formula  symmetry  system  method  result
orthorhombic Ti2V2Si3Ge  Pmm2, orthorhombic  -1.5% [001] uniaxial strain  DFT-PBEsol  average volume per atom 13.7 Å^3/atom
Pb2ScNbO6  P4/mmm  -  SevenNet-l3i5 (machine-learned potential)  average volume per atom 13.9 Å^3/atom
Rb2Sn2O3  R-3m  -0.5% biaxial strain in the (0001) plane  HSE06@PBE  computed minimum direct band gap 1.873 eV
tetragonal RuCoGeAl  P4mm, tetragonal  -  DFT-PBE  crystallographic density Dx 8.364 g/cc; mean nearest-neighbour distance 2.538 angstrom; cell length a 2.985 angstrom; length of lattice vector c 5.785 angstrom; avg. NN distance at the Ge site (14 neighbors) 2.718 angstrom